When CsH (100) [Fm-3m] covered by CdSe (110) [F-43m] is calculated with r²SCAN+rVV10, the interfacial work of separation is 0.541 J m-2, the minimum distance across the interface d_min is 1.82 Å and the interface dipole Δ is 3.01 eV.
We ran r²SCAN+rVV10 with HSE06 band edges on Te (10-10) [P3_121] on K2PtCl6 (111) [Fm-3m] and found that its hole barrier from the film into the substrate is 2.64 eV and its electron barrier from the substrate into the film is 0.123 eV.
We ran r²SCAN+rVV10 on TiO2 (112) [I4_1/amd] covered by Ca2Ta2O7 (100) [Fd-3m], coincidence cell 2 and found that its interfacial work of separation is 0.785 J m-2, its minimum distance across the interface d_min is 1.82 Å and its interface dipole Δ is 0.252 eV.
When Pt on InP(110) is calculated with DFT-r2SCAN, the interface energy per unit area is -1.20 J m-2.
When the NiSi2 (111)–monolayer SnO interface is calculated with r²SCAN+rVV10, the W_ad (unrelaxed) is 0.699 J m-2, the interfacial separation d_int is 2.37 Å, the WF of the contact is 4.65 eV and the ΔE_vac on adding the sheet is -0.823 eV.
We ran r²SCAN+rVV10 on SrS2 (001) [I4/mcm] covered by AlSb (110) [F-43m], coincidence cell 3 and found that its interfacial work of separation is 1.58 J m-2, its minimum distance across the interface d_min is 2.20 Å and its interface dipole Δ is -1.36 eV.
We ran HSE06 + SOC on the junction between GaSb and InP on a (001) InAs0.125P0.875 substrate and found that its electron barrier from the first layer into the second layer is -0.547 eV, its hole barrier from the first layer into the second layer is 1.22 eV, its calculated energy gap of the first layer is 0.668 eV and its calculated energy gap of the second layer is 1.34 eV.
We ran r²SCAN+rVV10 on Ta2O5 (100) [C2/c] covered by MoO2 (100) [P4_2/mnm], coincidence cell 2 (remark: this method failed a lab check: work of separation) and found that its interfacial work of separation is 2.60 J m-2.